Relaxed structures from a DFT study of these cases:
- an O vacancy with added NH near the interface of amorphous HfO2 on amorphous In3GaZn2O8
- an O vacancy near the interface of amorphous HfO2 on amorphous In3GaZn2O8

They can include metastable forms and reference structures, such as a clean host or a free molecule. Learned potentials proposed many of the starting structures, and made any amorphous part.

A periodic cell (Ga10HHf40In30NO159Zn20, charge +5, net moment 1 μB), relaxed in r2SCAN:
261
Lattice="11 0 0 0 11 0 0 0 26.6804" pbc="T T T"
O 7.891 0.981 0.037
O 4.33 5.776 0.334
In 1.705 9.307 0.285
O 5.081 0.034 0.525
O 3.452 8.293 0.724
Ga 0.839 4.131 0.75
O 10.494 5.435 0.893
Zn 5.026 1.926 1.047
In 9.636 1.87 0.968
O 0.365 7.842 1.15
O 6.974 5.367 1.432
Zn 6.907 7.456 1.458
O 7.425 9.635 1.493
O 8.841 7.376 1.622
In 9.655 9.409 1.809
O 0.558 2.667 1.916
O 0.714 10.254 1.939
O 1.922 5.079 2.018
In 4.804 9.533 1.97
Zn 7.198 0.462 2.138
In 1.855 1.006 2.054
In 3.649 6.522 2.125
In 8.865 5.276 2.317
O 3.551 2.219 2.374
Zn 5.919 4.141 2.44
Ga 0.723 6.499 2.415
O 9.203 0.412 2.466
O 6.371 2.28 2.521
O 9.101 3.212 2.742
O 5.37 7.643 2.763
O 3.138 10.467 2.978
Zn 3.01 3.819 3.322
O 2.113 7.369 3.301
O 4.59 5.03 3.473
O 5.828 10.741 3.469
Zn 4.334 0.955 3.745
O 10.505 5.895 3.66
In 1.563 9.279 3.745
Zn 7.733 2.402 3.942
In 10.966 3.457 3.944
O 10.284 9.104 3.909
O 0.695 1.314 4.206
O 7.882 5.617 4.228
In 9.97 0.149 4.512
In 5.78 6.565 4.639
In 9.246 7.381 4.659
O 8.024 0.684 4.933
O 1.848 3.851 4.862
O 7.281 8.069 4.894
In 6.663 9.942 5.252
O 3.563 1.485 5.385
O 9.773 3.629 5.625
O 7.049 3.067 5.667
O 3.88 6.884 5.711
Ga 8.087 4.626 5.817
O 1.883 9.219 5.799
In 1.575 1.427 6.139
In 2.647 5.24 6.212
O 6.282 5.441 6.34
O 4.748 9.765 6.251
O 10.748 0.107 6.501
O 9.896 7.957 6.545
Ga 3.426 8.467 6.497
Ga 4.28 0.49 6.752
Zn 5.492 3.561 6.8
In 7.649 1.398 6.935
Zn 0.309 9.208 6.924
O 7.452 10.332 7.164
O 5.585 1.582 7.414
O 8.785 5.319 7.423
O 0.985 5.517 7.383
O 3.85 4.188 7.507
In 10.534 3.979 7.634
O 2.759 0.486 7.77
O 0.859 2.33 7.929
Ga 9.12 7.069 7.903
O 9.082 2.295 8.083
Zn 6.425 6.019 8.13
O 3.02 8.156 8.32
In 10.392 0.586 8.541
O 7.515 7.553 8.728
O 6.384 4.066 8.793
O 0.576 9.729 8.846
Zn 1.282 6.503 8.975
In 7.038 9.694 9.054
O 10.354 6.981 9.273
In 2.673 10.048 9.288
Zn 5.409 1.231 9.402
Zn 2.157 2.07 9.351
In 4.413 4.396 9.569
O 4.891 10.307 9.619
O 7.28 1.05 9.686
In 8.044 3.312 9.69
O 9.126 9.946 9.672
O 10.021 4.222 9.808
O 5.326 6.385 9.826
O 4.041 2.41 9.924
O 2.693 5.536 10.088
Ga 10.583 8.74 10.226
In 3.608 7.435 10.265
O 10.436 1.171 10.521
O 2.348 0.457 10.739
O 1.361 7.757 10.654
Ga 9.799 5.881 10.818
In 7.032 7.088 10.928
O 6.665 9.105 11.132
In 8.558 0.375 11.194
O 1.689 2.948 11.153
O 8.031 5.279 11.286
O 9.213 7.657 11.355
O 8.54 2.564 11.638
In 10.647 3.023 11.598
Ga 5.115 10.038 11.601
O 3.582 8.934 11.691
Zn 0.787 0.359 11.83
In 3.576 1.893 11.95
In 2.086 4.805 11.987
O 0.005 9.593 12.028
O 4.119 4.031 12.184
O 10.949 5.19 12.155
O 5.398 0.803 12.261
H 7.956 2.836 12.358
In 1.625 8.228 12.689
O 5.962 6.427 12.868
O 10.877 1.518 13.149
In 9.37 8.775 13.117
O 8.173 10.665 13.089
Zn 7.786 5.501 13.272
O 2.9 6.403 13.312
Ga 4.565 5.338 13.359
O 6.868 2.62 13.546
O 2.678 0.951 13.616
O 5.317 9.791 13.684
O 10.95 7.396 13.811
N 6.528 3.746 13.894
O 1.348 3.897 13.904
Zn 6.038 8.023 14.031
O 7.951 7.635 14.068
Hf 6.408 0.442 14.227
O 9.18 4.693 14.347
Zn 3.44 10.267 14.293
Hf 0.071 5.492 14.372
Zn 9.773 0.819 14.657
Hf 1.258 2.025 14.688
O 2.293 8.678 14.664
O 4.42 5.212 15.214
O 0.453 0.001 15.411
O 8.09 0.495 15.421
O 5.15 2.04 15.471
Hf 3.152 7 15.496
O 10.484 2.587 15.615
Zn 8.538 6.889 15.675
O 4.972 7.917 15.682
O 1.55 5.808 15.911
Hf 5.797 3.941 16.116
O 5.848 10.718 16.149
O 7.145 5.46 16.199
O 3.078 10.592 16.23
O 2.518 2.399 16.285
O 10.088 5.957 16.273
O 7.51 2.829 16.425
Hf 9.214 3.942 16.415
Hf 1.269 9.74 16.68
Hf 4.247 0.982 16.93
O 7.603 7.87 17.101
Hf 5.782 8.938 17.218
Hf 7.792 0.951 17.346
O 2.479 7.837 17.326
O 10.75 8.301 17.379
O 0.011 4.131 17.681
Hf 0.642 6.434 17.694
O 9.448 10.682 17.71
Hf 1.849 3.341 17.914
O 5.572 4.37 18.103
O 8.505 4.679 18.246
Hf 7.026 6.057 18.193
O 5.942 1.312 18.32
O 9.24 2.084 18.284
Hf 9.014 8.817 18.413
O 1.295 10.694 18.449
O 5.292 7.362 18.458
O 4.448 9.972 18.468
O 7.185 9.996 18.525
O 3.459 2.079 18.614
O 2.15 5.169 18.729
O 0.931 2.091 19.148
Hf 10.463 0.579 19.271
Hf 3.558 8.176 19.424
Hf 9.94 3.709 19.496
O 10.637 5.952 19.512
O 8.221 7.167 19.483
Hf 5.248 2.924 19.582
O 1.489 7.758 19.77
O 9.993 9.485 20.037
Hf 2.501 0.741 20.064
Hf 5.895 10.658 20.053
O 6.918 2.739 20.491
O 4.572 1.116 20.686
O 9.832 1.962 20.738
Hf 1.488 5.801 20.668
O 3.614 6.586 20.656
O 2.725 9.777 20.728
O 8.677 4.6 20.763
O 5.059 9.046 20.897
O 0.664 0.217 21.003
O 0.456 4.017 21.009
O 4.367 3.814 21.138
Hf 9.258 6.439 21.15
Hf 0.708 9.115 21.236
O 7.342 10.746 21.354
O 2.332 1.989 21.676
O 0.08 7.032 21.9
Hf 0.339 2.176 22.106
Hf 7.503 3.65 22.141
O 8.041 7.712 22.116
O 6.371 5.348 22.343
Hf 4.346 5.602 22.312
O 2.213 5.677 22.548
Hf 3.892 9.207 22.631
Hf 4.151 2.212 22.697
Hf 8.211 9.632 22.68
O 1.965 8.614 22.832
O 10.22 9.477 22.81
O 4.208 0.106 23.106
O 8.774 5.378 23.112
O 6.192 2.441 23.263
O 8.893 2.666 23.336
O 4.799 7.454 23.287
O 4.005 4.092 23.631
O 0.616 0.719 23.739
O 0.452 3.295 23.813
Hf 7.224 6.691 23.821
Hf 1.321 6.921 23.853
O 7.245 8.746 24.255
O 8.608 10.994 24.29
O 3.221 1.885 24.567
Hf 9.745 4.223 24.571
Hf 7.498 1.771 24.737
Hf 10.504 10.299 24.72
O 6.125 0.25 24.93
O 10.892 5.959 24.896
O 3.741 9.256 24.857
O 5.721 5.834 24.978
O 2.802 6.347 25.034
Hf 4.121 0.168 25.287
Hf 1.185 1.929 25.298
O 0.578 8.543 25.253
O 8.352 6.375 25.513
O 8.061 3.559 25.555
Hf 3.868 4.345 25.615
Hf 4.458 7.43 25.622
Hf 7.271 9.923 26.061
O 10.844 0.604 26.228
O 10.611 3.152 26.198
O 9.277 9.196 26.227
O 5.326 3.168 26.311
O 2.174 3.553 26.296
Zn 6.771 4.779 26.296
Hf 10.01 7.157 26.356
O 2.387 0.359 26.522
O 6.049 8.322 26.56

A periodic cell (Ga10HHf40In30NO159Zn20, charge +6), relaxed in r2SCAN:
261
Lattice="11 0 0 0 11 0 0 0 26.6804" pbc="T T T"
O 7.883 0.982 0.045
O 4.326 5.778 0.341
In 1.7 9.307 0.286
O 5.078 0.034 0.53
O 3.446 8.294 0.732
Ga 0.835 4.133 0.751
O 10.491 5.437 0.894
Zn 5.015 1.926 1.045
In 9.635 1.871 0.968
O 0.359 7.844 1.155
O 6.97 5.373 1.434
Zn 6.909 7.467 1.462
O 7.419 9.629 1.499
O 8.84 7.376 1.63
In 9.653 9.414 1.809
O 0.555 2.669 1.916
O 0.717 10.255 1.946
O 1.918 5.078 2.023
In 4.803 9.531 1.971
Zn 7.192 0.46 2.119
In 1.854 1.007 2.051
In 3.645 6.524 2.131
In 8.863 5.276 2.316
O 3.548 2.221 2.377
Zn 5.912 4.141 2.429
Ga 0.72 6.501 2.418
O 9.203 0.415 2.466
O 6.362 2.277 2.523
O 9.098 3.214 2.742
O 5.37 7.644 2.769
O 3.141 10.471 2.984
Zn 3.006 3.821 3.321
O 2.111 7.365 3.312
O 4.59 5.027 3.476
O 5.828 10.743 3.47
Zn 4.336 0.959 3.743
O 10.502 5.892 3.662
In 1.566 9.279 3.747
Zn 7.731 2.393 3.929
In 10.97 3.459 3.937
O 10.285 9.106 3.91
O 0.701 1.32 4.207
O 7.882 5.621 4.227
In 9.979 0.152 4.507
In 5.783 6.563 4.634
In 9.249 7.385 4.655
O 8.027 0.68 4.926
O 1.849 3.85 4.868
O 7.282 8.061 4.922
In 6.665 9.94 5.248
O 3.574 1.495 5.388
O 9.78 3.629 5.622
O 7.06 3.066 5.659
O 3.892 6.888 5.72
Ga 8.102 4.625 5.805
O 1.896 9.231 5.803
In 1.583 1.435 6.137
In 2.656 5.246 6.202
O 6.279 5.423 6.334
O 4.758 9.776 6.26
O 10.756 0.11 6.502
O 9.911 7.959 6.541
Ga 3.437 8.476 6.498
Ga 4.29 0.5 6.753
Zn 5.505 3.561 6.782
In 7.668 1.397 6.916
Zn 0.32 9.213 6.922
O 7.45 10.341 7.168
O 5.601 1.597 7.412
O 8.788 5.323 7.413
O 1.007 5.515 7.394
O 3.861 4.176 7.493
In 10.547 3.981 7.623
O 2.777 0.507 7.785
O 0.869 2.332 7.934
Ga 9.129 7.072 7.893
O 9.099 2.287 8.068
Zn 6.446 6.019 8.117
O 3.041 8.174 8.325
In 10.404 0.585 8.542
O 7.522 7.557 8.721
O 6.401 4.07 8.784
O 0.585 9.732 8.852
Zn 1.281 6.488 8.992
In 7.047 9.698 9.055
Zn 2.19 2.071 9.335
O 10.354 6.981 9.271
In 2.685 10.056 9.292
Zn 5.43 1.25 9.396
In 4.431 4.402 9.547
O 4.91 10.336 9.638
O 7.297 1.075 9.713
In 8.062 3.294 9.662
O 9.127 9.948 9.68
O 10.03 4.227 9.793
O 5.335 6.388 9.815
O 4.066 2.423 9.944
O 2.715 5.527 10.101
Ga 10.585 8.738 10.22
In 3.614 7.435 10.258
O 10.431 1.161 10.528
O 2.358 0.465 10.743
O 1.359 7.736 10.652
Ga 9.802 5.875 10.814
In 7.04 7.092 10.906
O 1.713 2.95 11.145
O 6.672 9.108 11.136
In 8.56 0.369 11.214
O 8.034 5.283 11.295
O 9.214 7.652 11.353
O 8.568 2.592 11.636
In 10.674 3.018 11.572
Ga 5.122 10.041 11.604
O 3.574 8.947 11.671
Zn 0.794 0.349 11.83
In 3.58 1.894 11.959
In 2.095 4.797 11.993
O 0.01 9.585 12.029
O 10.947 5.175 12.153
O 5.423 0.823 12.308
H 8.049 3.08 12.274
O 4.149 4.014 12.252
In 1.618 8.218 12.683
O 5.948 6.428 12.862
O 10.887 1.52 13.144
In 9.375 8.756 13.118
O 8.188 10.641 13.11
Zn 7.792 5.571 13.27
O 2.882 6.414 13.308
Ga 4.524 5.39 13.366
O 6.867 2.652 13.514
O 2.679 0.944 13.616
O 5.295 9.764 13.67
O 10.941 7.369 13.806
O 1.353 3.896 13.899
N 6.675 3.716 13.968
Zn 6.027 8.009 14.043
O 7.946 7.602 14.062
Hf 6.383 0.401 14.244
O 9.131 4.655 14.341
Zn 3.417 10.257 14.295
Hf 0.052 5.466 14.37
Zn 9.774 0.814 14.639
Hf 1.262 2.022 14.688
O 2.271 8.674 14.664
O 4.411 5.2 15.212
O 0.441 0.012 15.415
O 8.073 0.576 15.405
O 5.165 2.027 15.448
Hf 3.124 7.01 15.514
O 10.495 2.614 15.605
Zn 8.511 6.881 15.697
O 4.954 7.911 15.686
O 1.528 5.802 15.905
O 5.838 10.697 16.141
Hf 5.755 3.945 16.165
O 7.095 5.463 16.205
O 3.062 10.59 16.231
O 2.533 2.408 16.28
O 10.065 5.938 16.257
O 7.483 2.856 16.434
Hf 9.211 3.936 16.441
Hf 1.247 9.74 16.689
Hf 4.232 0.984 16.924
O 7.585 7.867 17.108
Hf 5.76 8.931 17.232
Hf 7.779 0.961 17.35
O 2.452 7.84 17.321
O 10.724 8.294 17.375
O 0.002 4.14 17.689
Hf 0.622 6.427 17.698
O 9.427 10.689 17.706
Hf 1.843 3.344 17.915
O 5.553 4.381 18.139
O 8.492 4.692 18.248
Hf 7.009 6.064 18.214
O 5.927 1.323 18.301
O 9.231 2.105 18.257
Hf 8.998 8.822 18.422
O 1.277 10.694 18.449
O 5.273 7.36 18.467
O 4.432 9.974 18.469
O 7.166 10 18.523
O 3.448 2.077 18.611
O 2.138 5.172 18.726
O 0.921 2.093 19.142
Hf 10.452 0.584 19.269
Hf 3.544 8.179 19.445
Hf 9.931 3.718 19.507
O 10.622 5.954 19.515
O 8.207 7.175 19.492
Hf 5.233 2.916 19.602
O 1.478 7.76 19.773
O 9.983 9.495 20.033
Hf 2.488 0.744 20.069
Hf 5.88 10.653 20.061
O 6.91 2.726 20.496
O 4.559 1.113 20.687
O 9.818 1.966 20.727
Hf 1.477 5.804 20.675
O 3.6 6.583 20.663
O 2.71 9.782 20.733
O 8.655 4.604 20.76
O 5.041 9.043 20.899
O 0.648 0.222 21.001
O 0.443 4.018 21.01
O 4.356 3.812 21.149
Hf 9.245 6.439 21.164
Hf 0.694 9.118 21.242
O 7.328 10.741 21.356
O 2.318 1.989 21.68
O 0.07 7.033 21.901
Hf 0.323 2.174 22.111
Hf 7.49 3.648 22.144
O 8.028 7.715 22.122
O 6.361 5.348 22.348
Hf 4.337 5.602 22.325
O 2.201 5.675 22.553
Hf 3.878 9.207 22.643
Hf 4.139 2.213 22.708
Hf 8.199 9.634 22.688
O 1.952 8.614 22.836
O 10.208 9.478 22.81
O 4.201 0.106 23.111
O 8.767 5.38 23.112
O 6.182 2.44 23.267
O 8.886 2.666 23.332
O 4.788 7.456 23.293
O 3.995 4.092 23.639
O 0.607 0.719 23.739
O 0.446 3.294 23.813
Hf 7.216 6.691 23.827
Hf 1.314 6.92 23.86
O 7.236 8.745 24.261
O 8.601 10.995 24.296
O 3.214 1.883 24.573
Hf 9.739 4.223 24.572
Hf 7.49 1.77 24.74
Hf 10.497 10.299 24.723
O 6.119 0.249 24.935
O 10.883 5.958 24.898
O 3.727 9.256 24.863
O 5.712 5.834 24.98
O 2.794 6.344 25.04
Hf 4.115 0.167 25.292
Hf 1.179 1.929 25.299
O 0.57 8.542 25.257
O 8.344 6.374 25.518
O 8.055 3.558 25.554
Hf 3.862 4.346 25.623
Hf 4.45 7.43 25.629
Hf 7.264 9.92 26.066
O 10.841 0.602 26.232
O 10.606 3.153 26.199
O 9.271 9.196 26.232
O 5.324 3.173 26.318
O 2.169 3.551 26.3
Zn 6.771 4.785 26.296
Hf 10.005 7.157 26.358
O 2.383 0.36 26.529
O 6.04 8.321 26.563

A periodic cell (Ga10HHf40In30NO159Zn20, charge +6), relaxed in r2SCAN:
261
Lattice="11 0 0 0 11 0 0 0 26.6804" pbc="T T T"
O 7.89 0.983 0.033
O 4.327 5.777 0.339
In 1.704 9.307 0.286
O 5.082 0.031 0.525
Ga 0.837 4.131 0.749
O 3.45 8.293 0.73
O 10.495 5.435 0.89
Zn 5.022 1.923 1.044
In 9.636 1.869 0.963
O 0.365 7.841 1.151
O 6.971 5.367 1.43
Zn 6.91 7.462 1.457
O 7.422 9.631 1.496
O 8.843 7.374 1.622
In 9.653 9.412 1.806
O 0.559 2.666 1.912
O 0.718 10.254 1.943
In 1.858 1.005 2.047
O 1.921 5.076 2.021
In 4.808 9.531 1.97
Zn 7.198 0.455 2.131
In 3.648 6.522 2.13
In 8.866 5.276 2.309
O 3.552 2.219 2.376
Zn 5.915 4.139 2.433
Ga 0.723 6.499 2.415
O 9.209 0.415 2.462
O 6.367 2.275 2.516
O 9.104 3.214 2.733
O 5.373 7.642 2.768
O 3.143 10.468 2.98
Zn 3.008 3.818 3.32
O 2.113 7.363 3.311
O 4.59 5.027 3.476
O 5.826 10.739 3.474
Zn 4.334 0.956 3.744
O 10.505 5.889 3.658
In 1.569 9.277 3.743
Zn 7.74 2.394 3.918
In 10.973 3.458 3.932
O 10.288 9.102 3.906
O 0.704 1.319 4.205
O 7.883 5.622 4.218
In 9.985 0.148 4.502
In 5.784 6.562 4.633
In 9.251 7.381 4.651
O 8.029 0.671 4.912
O 1.85 3.847 4.867
O 7.285 8.058 4.925
In 6.665 9.935 5.249
O 3.574 1.491 5.39
O 7.055 3.064 5.641
O 9.777 3.626 5.614
O 3.891 6.887 5.721
Ga 8.096 4.624 5.795
O 1.897 9.233 5.801
In 1.582 1.432 6.136
In 2.656 5.245 6.2
O 6.282 5.424 6.329
O 4.762 9.773 6.267
O 10.757 0.107 6.5
O 9.911 7.959 6.539
Ga 3.437 8.475 6.495
Ga 4.292 0.498 6.754
Zn 5.498 3.558 6.771
In 7.665 1.398 6.888
Zn 0.319 9.213 6.918
O 7.455 10.343 7.171
O 5.607 1.591 7.413
O 8.789 5.32 7.403
O 1.003 5.516 7.39
O 3.855 4.171 7.492
In 10.547 3.981 7.611
O 2.779 0.507 7.787
O 0.862 2.327 7.935
Ga 9.13 7.066 7.886
O 9.101 2.272 8.044
Zn 6.453 6.01 8.113
O 3.039 8.178 8.324
In 10.395 0.58 8.542
O 7.525 7.549 8.723
O 6.409 4.072 8.787
O 0.577 9.734 8.855
Zn 1.274 6.482 8.99
In 7.045 9.684 9.049
Zn 2.191 2.074 9.327
O 10.348 6.984 9.271
In 2.681 10.055 9.292
Zn 5.428 1.249 9.388
In 4.434 4.398 9.537
In 8.068 3.256 9.636
O 4.916 10.339 9.634
O 7.295 1.115 9.745
O 9.114 9.957 9.687
O 10.018 4.234 9.781
O 5.335 6.385 9.819
O 4.063 2.421 9.942
O 2.715 5.521 10.095
In 3.609 7.428 10.249
Ga 10.576 8.74 10.219
O 10.392 1.172 10.535
O 1.354 7.73 10.649
O 2.344 0.466 10.738
Ga 9.803 5.879 10.812
In 7.037 7.086 10.907
O 1.705 2.948 11.141
O 6.667 9.102 11.132
In 8.54 0.381 11.226
O 8.043 5.298 11.341
O 9.213 7.658 11.353
In 10.667 3.022 11.569
Ga 5.117 10.035 11.597
O 8.549 2.693 11.673
O 3.567 8.949 11.655
Zn 0.782 0.356 11.826
In 3.576 1.89 11.953
In 2.097 4.794 11.986
O 0.01 9.588 12.027
H 8.163 3.465 12.104
O 10.951 5.18 12.149
O 5.412 0.811 12.312
O 4.15 4.008 12.251
In 1.618 8.218 12.677
O 5.957 6.422 12.881
O 10.883 1.52 13.145
In 9.381 8.764 13.117
O 8.168 10.635 13.105
Zn 7.813 5.638 13.305
O 2.886 6.412 13.305
Ga 4.524 5.384 13.363
O 6.886 2.604 13.482
O 2.679 0.943 13.613
O 5.287 9.747 13.666
O 10.941 7.37 13.805
N 6.712 3.657 13.925
O 1.357 3.897 13.894
O 7.951 7.627 14.082
Zn 6.021 8.002 14.056
Hf 6.386 0.373 14.237
O 9.131 4.665 14.341
Zn 3.414 10.257 14.294
Hf 0.058 5.467 14.367
Zn 9.778 0.836 14.658
Hf 1.267 2.024 14.682
O 2.273 8.672 14.657
O 4.42 5.195 15.208
O 0.445 0.017 15.418
O 8.076 0.564 15.405
O 5.173 2.033 15.44
Hf 3.125 7.009 15.51
O 10.501 2.621 15.603
Zn 8.53 6.901 15.714
O 4.952 7.907 15.695
O 1.533 5.798 15.904
O 5.834 10.692 16.133
Hf 5.767 3.95 16.164
O 7.103 5.468 16.196
O 3.065 10.592 16.23
O 2.538 2.41 16.275
O 10.074 5.942 16.254
O 7.493 2.857 16.415
Hf 9.216 3.944 16.44
Hf 1.25 9.743 16.691
Hf 4.233 0.993 16.914
O 7.584 7.872 17.112
Hf 5.757 8.935 17.236
Hf 7.781 0.964 17.347
O 2.448 7.84 17.315
O 10.722 8.297 17.375
O 0.005 4.144 17.688
Hf 0.628 6.432 17.7
O 9.427 10.693 17.706
Hf 1.845 3.346 17.91
O 5.556 4.379 18.127
O 8.493 4.696 18.242
Hf 7.012 6.071 18.213
O 5.928 1.329 18.289
O 9.231 2.11 18.252
Hf 9 8.827 18.426
O 1.278 10.696 18.449
O 5.276 7.36 18.47
O 4.433 9.974 18.471
O 7.166 10.006 18.521
O 3.449 2.078 18.606
O 2.143 5.172 18.724
O 0.923 2.095 19.137
Hf 10.454 0.589 19.268
Hf 3.546 8.181 19.45
Hf 9.934 3.722 19.505
O 10.625 5.956 19.512
O 8.209 7.176 19.491
Hf 5.233 2.917 19.599
O 1.481 7.761 19.769
O 9.985 9.498 20.034
Hf 2.489 0.746 20.067
Hf 5.881 10.654 20.063
O 6.911 2.725 20.489
O 4.561 1.115 20.682
O 9.82 1.969 20.722
Hf 1.48 5.804 20.675
O 3.603 6.585 20.665
O 2.712 9.784 20.732
O 8.653 4.606 20.753
O 5.044 9.044 20.899
O 0.649 0.224 20.998
O 0.443 4.02 21.008
O 4.359 3.815 21.145
Hf 9.248 6.439 21.166
Hf 0.697 9.12 21.243
O 7.331 10.741 21.354
O 2.32 1.992 21.676
O 0.075 7.033 21.898
Hf 0.324 2.175 22.112
Hf 7.494 3.647 22.14
O 8.031 7.714 22.119
O 6.364 5.346 22.347
Hf 4.34 5.603 22.327
O 2.204 5.675 22.552
Hf 3.881 9.207 22.646
Hf 4.141 2.214 22.706
Hf 8.203 9.633 22.687
O 1.955 8.615 22.833
O 10.213 9.476 22.807
O 4.204 0.108 23.107
O 8.772 5.38 23.105
O 6.185 2.438 23.259
O 8.893 2.666 23.325
O 4.793 7.457 23.291
O 3.998 4.091 23.637
O 0.608 0.72 23.735
O 0.451 3.296 23.811
Hf 7.219 6.691 23.827
Hf 1.318 6.92 23.861
O 7.242 8.745 24.259
O 8.607 10.995 24.289
O 3.216 1.883 24.57
Hf 9.742 4.224 24.569
Hf 7.496 1.767 24.734
Hf 10.501 10.297 24.721
O 6.122 0.248 24.93
O 10.888 5.957 24.896
O 3.731 9.257 24.86
O 5.714 5.833 24.978
O 2.798 6.344 25.037
Hf 4.12 0.168 25.291
Hf 1.181 1.929 25.297
O 0.575 8.542 25.254
O 8.054 3.559 25.542
O 8.351 6.37 25.512
Hf 3.864 4.346 25.622
Hf 4.454 7.43 25.629
Hf 7.267 9.922 26.067
O 10.845 0.6 26.228
O 10.606 3.152 26.195
O 9.275 9.196 26.227
O 5.324 3.171 26.315
O 2.171 3.55 26.297
Zn 6.769 4.777 26.294
Hf 10.008 7.157 26.357
O 2.386 0.36 26.526
O 6.044 8.319 26.559
